Calculated properties

We ran r²SCAN+rVV10 on Sb16Te3 [R-3m] and found that its minimum Sb–Sb interatomic distance is 2.92 Å and its NN Sb–Te separation is 3.01 Å. When Sc2Rh [Fd-3m] is calculated with DFT (r2SCAN), the intensity reflection coefficient at 450 nm is 52 %, the intensity reflection coefficient at 550 nm is 59 %, the intensity reflection coefficient at 633 nm is 51 % and the intensity reflection coefficient at 650 nm is 50 %. When TiNF [P4/nmm] is calculated with DFT (r2SCAN), the formation energy is -2.50 eV atom⁻¹. We ran r²SCAN+rVV10 on CsSrScBr6 [P-31c] and found that its Cs 5p PDOS per atom integrated over occupied states is 6.0, its centroid of the occupied Cs 5p PDOS (E_VBM = 0) is -6.20 eV, its Sc 3d PDOS per atom integrated over occupied states is 1.5, its Br 4p PDOS per atom integrated over occupied states is 5.6 and its centroid of the occupied Br 4p PDOS (E_VBM = 0) is -0.94 eV. When SrAgZnF6 [C2/c] is calculated with DFT (r2SCAN), the average volume of silver atoms by Bader partitioning is 15.6 Å³, the average volume of strontium atoms by Bader partitioning is 17.9 Å³, the average volume of zinc atoms by Bader partitioning is 8.6 Å³ and the average volume of fluorine atoms by Bader partitioning is 15.9 Å³. We ran r²SCAN+rVV10 on NaCdAuTe2 [Pccm] and found that its electron effective mass m* is 0.31 m0. We ran DFT (r2SCAN) on HfMoCr [Imma] and found that its average Bader charge of Hf is 1.30 e, its average Bader charge of Mo is -1.04 e and its average Bader charge of Cr is -0.26 e. When CuMgScTe3 [P21/m] is calculated with r²SCAN+rVV10, the EFG V_zz (Cu) is 0.91 ×10²¹ V/m², the η_Q(Cu) is 0.41, the magnitude of the Cu quadrupole coupling constant is 4.82 MHz, the highest Cu NQR frequency is 2.48 MHz, the EFG V_zz (Mg) is -0.50 ×10²¹ V/m² and the η_Q(Mg) is 0.89. We ran DFT (r2SCAN) on Sc2Zn2Al [Immm] and found that its EFG V_zz (Sc) is -0.45 ×10²¹ V/m², its η_Q(Sc) is 0.50, its magnitude of the Sc quadrupole coupling constant is 2.41 MHz, its highest Sc NQR frequency is 0.503 MHz, its EFG V_zz (Zn) is 1.85 ×10²¹ V/m² and its η_Q(Zn) is 0.22. We ran r²SCAN+U on Fe2CrO4 [P41] and found that its average Bader charge of Fe is 1.64 e, its average Bader charge of Cr is 1.88 e and its average Bader charge of O is -1.29 e. We ran r²SCAN shifted to the HSE06 gap on Rb2CrPu3O12 [C2/m] and found that its long-wavelength refractive index is 2.36, its ε_∞ is 5.59, its refractive index n (λ = 589 nm) is 2.95, its optical anisotropy Δn in the long-wavelength limit is 0.119, its Δn(589 nm) is 0.459 and its energy at which direct absorption first reaches 1 per micrometre is 2.05 eV. We ran DFT (r2SCAN) on Y2InSi2 [Pbam] and found that its Si 3p PDOS per atom integrated over occupied states is 2.9 and its occupied Si 3p band center relative to the Fermi level is -3.48 eV. When CsLi2Cl3 [Pbcn] is calculated with r²SCAN+rVV10, the 44 component of the elastic stiffness tensor in Voigt notation is 5.7 GPa, the 55 component of the elastic stiffness tensor in Voigt notation is 7.6 GPa and the 66 component of the elastic stiffness tensor in Voigt notation is 6.4 GPa. We ran hybrid DFT (HSE06) on Cs2V3MoF12 [R-3m] and found that its calculated band gap E_g is 0.00 eV. We ran DFT (r2SCAN) on Co2TiSi [Fm-3m] and found that its interband part of Im ε(ω) at a photon energy of 0.5 eV is 9.3, its interband part of Im ε(ω) at a photon energy of 0.75 eV is 7.5, its interband part of Im ε(ω) at a photon energy of 1 eV is 8.0, its interband part of Im ε(ω) at a photon energy of 1.25 eV is 11, its interband part of Im ε(ω) at a photon energy of 1.5 eV is 9.6 and its interband part of Im ε(ω) at a photon energy of 2 eV is 7.5. When Mn6NiGaN2 [Fm-3m] is calculated with DFT (r2SCAN), the unscreened plasma energy of the conduction electrons is 3.01 eV, the lowest plasmon excitation energy is 14.90 eV, the fraction of incident sunlight absorbed by an opaque specimen is 52 %, the daylight transmittance of a 10 nm film is 27 % and the average interband ε₂ between 800 and 2500 nm is 22.